compound  system  theory  remark  initial-state Ga 1s binding-energy shift (relative to its element's mean in the defect-free film) [eV]  initial-state Ga 1s binding-energy shift (relative to the same atom without the defect) [eV]
amorphous In-Ga-Zn oxide (In:Ga:Zn = 3:2:1)  Ga atom (bonded to 4 O; to 5 O without the defect; 2.42 Å from the defect) at an O vacancy (charge +2; the missing O was bonded to 1 In, 2 Ga and 1 Zn; nearest metals In at 2.3 Å, Ga at 2.3 Å, Ga at 2.4 Å, Zn at 2.9 Å and Ga at 3.0 Å)  r²SCAN  not checked against measurements; a learned potential made the glass; without the cell's charged background, about 0.2 eV higher per unit of positive charge; with the core hole its sign may differ  0.38  0.27